First-principles data

At the DFT-r2SCAN level, Nb at the (10-11)[1-210] symmetric tilt grain boundary of hcp Ru (Ru substitutional site, 2.3 Å off the boundary plane, 1 solute/0.66 nm²) (remark: this method missed its lab check) shows a segregation energy ΔE_seg from a bulk Ru substitutional site (negative if bound) of -0.15 eV.
According to DFT-PBEsol, a single tungsten atom on the (110) face of tantalum (non-reacted adsorption configuration) (remark: the same calculation in r2SCAN+rVV10 missed its lab check) has an adatom adsorption energy vs. free atom, sign chosen so that positive means bound of 7.24 eV.
At the scalar-relativistic LDA level, an isolated neutral Co–Ru atom pair (lowest state found, classical two-body scattering using the repulsive portion of V(R), COM collision energy) (remark: not checked against measurements) shows a diffusion cross section at 100 eV of 3.59 Å², a diffusion cross section at 300 eV of 2.36 Å², a diffusion cross section at 1000 eV of 1.36 Å² and a diffusion cross section at 3000 eV of 0.739 Å².
According to r2SCAN+rVV10, a Cl atom (bonded to Hf; one of 2 alike) of intact adsorbed HfCl4 on GaAs(110) (clean surface) (adsorbed at an areal density of 0.74/nm²) has a chlorine–hafnium bond length of 2.31 Å and a height along the surface normal, measured from the adsorbate-free slab's topmost heavy atom of 3.5 Å.
At the optB88-vdW//r2SCAN+rVV10 level, tetrakis(dimethylamido)molybdenum adsorbed on amorphous SiO2 with 4.1 OH per nm² (1.45 nm² cell) (remark: not checked against measurements; one patch of a glass that a learned potential made; the slab has a lower form) shows a molecular ΔE_ads (negative for binding) of -1.58 eV.
At the r2SCAN+rVV10 level, an isolated sulfur atom on freestanding graphene with a one-ring, six-atom nanopore whose 6 rim carbons are replaced by nitrogen (remark: not checked against measurements; roughly relaxed, and needn't be a minimum or a saddle) shows an energy relative to the free atom (held at the neck of the widest channel) of -0.50 eV.
According to HSE06 (relaxed in HSE06) + transition-state theory with r2SCAN prefactors, H interstitial in amorphous In-Ga-O (In:Ga = 1:2) (sample #7, 180 atoms) (remark: a learned potential made the glass; the activation energy is too high, to judge by measurements) has a log10 D (cm²/s) at 100 °C, q = +1 of -19.1, a log10 D (cm²/s) at 200 °C, q = +1 of -15.5, a log10 D (cm²/s) at 300 °C, q = +1 of -13.1 and a log10 D (cm²/s) at 400 °C, q = +1 of -11.5.
At the DFT-r2SCAN level, polar orthorhombic (Pca21) ZrO2 with Ti on 6.25% of the cation sites ((111) film at +2% biaxial strain, one quasi-random Zr30Ti2O64 cell, single domain, axis 1 the long one and 3 along the polarization as counted from fluorite) (remark: not checked against measurements) shows an effective thin-film piezoelectric coefficient d33,f (substrate-clamped, along the surface normal) of -0.42 pm/V.
At the DFT (LDA) level, rock-salt AlN doped with 37.5 at.% Sc (cation basis) (zero stress, one Al30Sc18N48 special quasirandom structure (SQS)) shows a lattice parameter a of 4.195 Å.
According to rev-vdW-DF2 on r2SCAN+rVV10 geometries, one CO2 molecule in amorphous hydrogenated silicon nitride (SiN:H) with 20 atomic percent hydrogen (simulation cell Si44N62H26) (energetically preferred site in one glass model, centered 2.61 Å from the nearest atom of the unperturbed network, closest approach O–H at 2.14 Å) (remark: not checked against measurements; the glass is a bond-switching model; for the intact gas, which may also react with the glass) has a solution energy E_sol (gas-phase reference, negative = bound) of -0.59 eV.
According to transition-state theory on rev-vdW-DF2//r2SCAN+rVV10, the reaction Mo(PhEt)2 → Mo(PhEt)* + PhEt* (Mo(PhEt)2 = bis(ethylbenzene)molybdenum) at a full inhibitor layer of butylphosphonic acid (bound by BuPO3H2 → PC4H10O3* + ½ H2; 5.9 per nm²), less one molecule per cell, on Mo(110) (clean surface) (1.54 nm² supercell, gas pressure 10 Pa) (remark: not checked against measurements; a structure isn't fully relaxed; a surface atom is drawn up, over an unknown barrier; from a constrained structure, not a true saddle; its electronic state is in doubt; the inhibitors move aside, over an unknown barrier; the reference layer relaxed to a lower form; with estimated vibrations) has a log10 of the rate constant from the adsorbed state in s⁻¹ at 250 °C of -71.4.
At the DFT-r2SCAN level, Mo diffusing by the vacancy mechanism in RuTi (space group No. 221) (on the Ti sublattice, in a pair with one Ti vacancy) shows a Bader atomic charge of molybdenum in the transition-state configuration of 0.68 e, a transition-state molybdenum magnetic moment of 0.0 μB, a relaxation volume at the saddle point of 0.2 Å^3 and a minimum Mo-Ru distance at the transition state of 2.38 Å.
According to DFT-PBEsol, a Ge-on-Al substitution (GeAl) in AlSb (in the q = +1 charge state) (remark: its small supercell probably lowers the symmetry) has a distance between Ge and its 4 nearest Sb neighbours of 2.68 Å and a radial force constant kr between Ge and each of its 4 nearest Sb neighbours of 5.1 eV/Å².
At the HSE06 on r2SCAN geometries level, a Zn atom (bonded to 4 O; 3.97 Å from the defect) at interstitial H (charge -1; as H on metal; nearest metals Zn at 1.6 Å, In at 1.8 Å, In at 3.0 Å, Ga at 3.2 Å and In at 3.2 Å) in amorphous In-Ga-Zn oxide (In:Ga:Zn = 4:1:1) (remark: such values missed their lab check; a learned potential made the glass; usually not the lowest form at this charge) shows a ⁶⁷Zn NMR quadrupolar coupling parameter C_Q of -16.4 MHz.
At the r2SCAN+rVV10 level, TMA on the clean W(110) surface (coverage 0.88 per nm², reacted: split into AlCH3 (on W) and 2 × CH3 (on W), 2 Al-C bonds opened) (remark: this method missed its lab check; counts from the monomer, though the vapour can be largely dimers; other products may be lower) shows a reactive chemisorption energy, gas-phase reference (negative = exothermic) of -3.79 eV.
According to DFT-HSE06, doubly H-occupied O vacancy in low-density a-InGaZnO4, ρ = 5.24 g cm⁻³ (site average) (remark: a learned potential made the glass; not checked against measurements) has an easiest single-hop barrier for hydrogen migration among the metal cations, charge state 0 of 0.77 eV, a min. single-hop barrier (2 metal-bound H → 1 metal-bound H + OH, charge 0) of 1.70 eV and a lowest single-hop energy barrier to association of two cation-bound H atoms into H2 at net charge 0 of 1.40 eV.
According to DFT-r2SCAN, an O atom (bonded to 4 In; 3.13 Å from the defect) at an O vacancy holding two H (charge +2; as one H on metal and a hydroxyl; the missing O was bonded to 4 In; nearest metals In at 2.1 Å, In at 2.2 Å, In at 2.3 Å, In at 2.6 Å and In at 3.6 Å) in a-In-Ga-O (cation ratio In:Ga = 2:1) (remark: not checked against measurements; a learned potential made the glass; without the cell's charged background, about 0.2 eV higher per unit of positive charge; with the core hole its sign may differ) has an initial-state O 1s core-level shift (CLS) from the mean O binding energy in the defect-free film of 0.62 eV and an O 1s binding energy shift without final-state effects, relative to the same atom in the absence of the defect of 0.11 eV.
At the optB88-vdW//rev-vdW-DF2 level, an overlayer of CO on the N-terminated (10-11) surface of ε-TaN (lateral cell area: 1.12 nm²) (remark: not checked against measurements) shows an average chemisorption or physisorption energy per adsorbate at 14.3 per nm², negative if bound of -0.89 eV.
At the DFT-r2SCAN level, F on O's site in amorphous In-Ga-Zn oxide (In:Ga:Zn = 1:4:1) (at an O site originally bonded to Ga at 1.83 Å, Ga at 1.87 Å, In at 2.25 Å) (remark: a learned potential made the glass; not checked against measurements; one site in one model) shows a trap depth Ec − Et (+1/−1) of -0.82 eV.
At the r2SCAN on r2SCAN+rVV10 geometries level, a C atom (in C8H27MoN4; bonded to 3 H and N; one of 8 alike) of reacted Mo(NMe2)4 (turned into C8H27MoN4 (with H3 from the slab, on O)) on O-terminated TiN(111) (1 ML of O on the sites of the next N layer, with H on one third of the O atoms) (adsorbed at an areal density of 1.08/nm²) (remark: an idealized termination; other products may be lower) shows a ground-state q_Bader(C) of 0.30 e and a spread of the C 1s initial-state shifts across like atoms (highest minus lowest) of 0.47 eV.
At the HSE06-D3//r2SCAN+rVV10 level, Si(OEt)4 adsorbed on bare bixbyite In2O3(111) (coverage 0.56 per nm², intact) (remark: not checked against measurements) shows an adsorption energy (negative if bound) of -2.39 eV.
At the ωB97M-V//ωB97X-D3(BJ) level, cleavage of the Ir(CO)3–SiH3 bond in gas-phase Ir(SiH3)(CO)3 (remark: not checked against measurements) shows a bond strength (BDE, 0 K) of 3.24 eV.
At the RPBE on rescaled r2SCAN geometries level, the P–vacancy complex in Cu (space group No. 225) (equilibrated vacancies, P_P2 = 1 bar, provided no compound phase forms) (remark: not checked against measurements; beyond the dilute limit, so only a formal value) shows a log₁₀ ceq (dissolved P atoms per host atom, T = 100 °C) of 1.2 and a log₁₀ ceq (dissolved P atoms per host atom, T = 400 °C) of -1.1.
At the transition-state theory with Eckart tunneling on PBE0-D3(BJ)//ωB97X-D3(BJ) level, the gas-phase ligand exchange Pt(MeCp)(CH3)3 + BCl3 → Pt(MeCp)(CH3)2Cl + BCl2CH3 (remark: not checked against measurements; part of the path wasn't followed, so the barrier may be higher) shows a log10 rate constant (cm3 molecule-1 s-1, 100 °C, high-P limit) of -25.8, a log10 rate constant (cm3 molecule-1 s-1, 200 °C, high-P limit) of -23.8, a log10 rate constant (cm3 molecule-1 s-1, 300 °C, high-P limit) of -22.4 and a log10 rate constant (cm3 molecule-1 s-1, 400 °C, high-P limit) of -21.4.